DFT results

1. magnesium substituted on the Cu sublattice at the symmetric (101)[010] tilt grain boundary in θ-CuAl2, with 1.08 solute atoms per square nanometre: GGA-PBEsol (remark: not checked against measurements; a lower structure of the clean boundary exists) segregation energy from the same sort of site in bulk CuAl2 (negative if bound) (most stable site) -0.23 eV